Calculated properties

Calculations on Sc4PdZnAl2 [R-3m, #166] with r²SCAN yield an a-axis lattice constant of 4.748 Å and a cell parameter along the c axis of 23.23 Å. Calculations on La replacing Zr (La_Zr) in C15 ZrCo2 [Fd-3m, #227] (site fraction 1/8) with GGA-PBEsol yield a substitution energy E_sub of 1.4 eV. With HSE, we obtain for a NbNiAl2(110) slab [P4/mmm, #123] (thickness t = 6.0 Å) an electronic density of states near the Fermi level (within about 0.2 eV) of 0.528 states/eV per atom. With GGA-PBEsol, we obtain for the (010) surface of Ti5V3C2N2 [Cm] (10.2 Å film) an electronic density of states near the Fermi level (within about 0.2 eV) of 0.712 states/eV per atom and a spin polarization near the Fermi level of 1.36 %. Calculations on LaY3Lu2N6 [C2, #5] with PET-MAD-S 1.6 (machine-learned potential) yield an average volume per atom of 15 A^3/atom. Calculations on Hg replacing In (Hg_In) in Ba2RuInO6 [Fm-3m, #225] (site fraction 1/4) with r²SCAN (remark: not the ground state) yield a substitution energy E_sub of 4.8 eV. With PET-MAD-S 1.6 (machine-learned potential), we obtain for Ge replacing C (Ge_C) in Si5C [P-4m2, #115] (site fraction 1/8) a substitution energy E_sub of -0.3 eV. With GGA-PBEsol, we obtain for a NiAs-type IrSb(11-20) slab (thickness t = 8.0 Å) an E_vac − EF of 5.0 eV. With SevenNet-0 (machine-learned potential), we obtain for MgNbCo2 [Fm-3m, #225] a VRH shear modulus G of 40.69 GPa, an isotropic Young's modulus in the Voigt–Reuss–Hill (VRH) scheme of 113.1 GPa, an elastic tensor component C11 of 231.9 GPa, an elastic tensor component C12 of 140.5 GPa, an elastic tensor component C44 of 37.63 GPa and a ν (Hill average) of 0.390. Calculations on a CsKPdH4(100) slab [I-4m2, #119] (thickness t = 12.1 Å) with HISS+SOC yield a computed minimum direct band gap of 4.264 eV. Calculations on Pb replacing Ge (Pb_Ge) in HfTaGe [I4/mmm, #139] (site fraction 1/10) with r²SCAN yield an electronic density of states near the Fermi level (within about 0.4 eV) of 0.423 states/eV per atom. With r2SCAN+D3(BJ), we obtain for Ta replacing Ni (Ta_Ni) in O1-nickel dioxide (site fraction 1/9) (remark: doubtful) a cell parameter along the c axis of 4.423 Å. With LDA, we obtain for a neutral missing S atom (v_S) (site 2 of 4) in Zn2SSe [Pm, #6] (relative to the pure elements, supercell of 32 atoms) (remark: doubtful: it includes the strain energy of another functional's geometry) a ΔEf of 4.4 eV. With r²SCAN, we obtain for Ti2MoAl [P4/mmm, #123] an a-axis lattice constant of 3.248 Å, a cell parameter along the c axis of 6.084 Å, a calculated density of 5.658 g cm⁻³, an average nearest-neighbor distance ⟨dNN⟩ of 2.730 Å and a separation of the closest pair of atoms of 2.704 Å. Calculations on a neutral missing Ta atom (v_Ta) in La2Ta2O5Se2 [I4/mmm, #139] (cell size N_atoms = 33) with GGA-PBEsol yield an electronic density of states near the Fermi level (within about 0.4 eV) of 0.100 states/eV per atom. With rVV10, we obtain for Ag6Cu3Al5Sn [Fmm2, #42] an electronic density of states near the Fermi level (within about 0.4 eV) of 0.381 states/eV per atom and a ΔE_mix vs. I4/mmm Ag2CuSn2 and I4/mmm Ag2CuAl2 of 41.44 meV atom⁻¹. Calculations on a neutral missing Br atom (v_Br) (5-fold site) in Na2SnBr4 [Cmmm, #65] (relative to the pure elements, supercell of 28 atoms) with LDA (remark: doubtful: it includes the strain energy of another functional's geometry) yield a ΔEf of 4.0 eV. With r²SCAN, we obtain for a MgLaYAl(110) slab [F-43m, #216] (thickness t = 10.6 Å) an E_vac − EF of 3.4 eV. With r²SCAN, we obtain for Rh substituting for S in InS [Pnnm] (1 in 16) a substitution energy E_sub of 3.0 eV. With r²SCAN, we obtain for a CaAlAsO(11-20) slab [P63mc, #186] (thickness t = 3.9 Å) an E_vac − E_VBM of 5.0 eV. With GGA-PBEsol, we obtain for a neutral missing C atom (v_C) (next to 3 Al and 3 Ti) in Al4Ti2C5 [R-3m, #166] (relative to the pure elements, supercell of 33 atoms) a ΔEf of 0.4 eV. With SOGGA, we obtain for an YFe2GeP(100) slab [I4mm, #107] (thickness t = 3.9 Å) an electronic density of states near the Fermi level (within about 0.2 eV) of 0.714 states/eV per atom, a spin polarization near the Fermi level of -7.64 % and a maximum spin magnetic moment on a single atom of 1.280 μB. With HSE, we obtain for a PdTl2F6(110) slab [Fm-3m, #225] (thickness t = 12.1 Å) an average nearest-neighbor distance ⟨dNN⟩ of 2.131 Å, a slab thickness between the outermost nuclei of 11.58 Å and a separation of the closest pair of atoms of 1.897 Å. Calculations on a neutral Zn vacancy (8-fold site) in Sr3YZn4 [P4/mmm] (32-atom cell, from the pure elements) with GGA-PBEsol yield a ΔEf of 0.5 eV. Calculations on a Mg4AgCu(100) slab [I422, #97] (thickness t = 6.5 Å) with GGA-PBEsol (remark: doubtful) yield an electronic density of states near the Fermi level (within about 0.2 eV) of 0.447 states/eV per atom. Calculations on TaNbS5 [C2, #5] with r²SCAN yield a harmonic average of the effective mass of holes over crystal directions of 0.491 mₑ and a ΔE_mix vs. C2/c Ta2S5 and C2/c Nb2S5 of 0.543 meV atom⁻¹. Calculations on the (001) surface of CaGeO3 perovskite [Pnma] (7.9 Å film) with HSE yield a computed minimum direct band gap of 3.175 eV. With rVV10, we obtain for Er substituting for Hf in 1T-HfS2 [P-3m1] (1 in 9) an a-axis lattice constant of 3.707 Å, a cell parameter along the c axis of 5.755 Å, a ⟨dNN⟩ (dopant site, 6-fold coordination) of 2.690 Å and a relative change in volume per atom of 0.414 %. With vdW-DF3-opt1, we obtain for Pd3Au12In [P4/mmm, #123] an electronic density of states near the Fermi level (within about 0.4 eV) of 0.315 states/eV per atom. Calculations on a neutral Ni-on-Ag antisite defect (Ni_Ag) in Ni2AgAl3 [P3m1, #156] (relative to the pure elements, supercell of 24 atoms) with r²SCAN yield a ΔEf of -0.1 eV. Calculations on P substituting for N (next to 1 Nb, 3 Ta and 2 V) in Ta2NbVN4 [Pmm2] (1 in 16) with r²SCAN yield an electronic density of states near the Fermi level (within about 0.4 eV) of 0.116 states/eV per atom. With r²SCAN, we obtain for Cu replacing Ni (Cu_Ni) (4-fold site) in CaLa2Ni4Ga2 [C2/m, #12] (site fraction 1/12) an a-axis lattice constant of 10.31 Å, a unit-cell edge length b of 4.195 Å, a cell parameter along the c axis of 8.179 Å, a ⟨dNN⟩ (dopant site, 4-fold coordination) of 2.585 Å and a relative change in volume per atom of 0.604 %.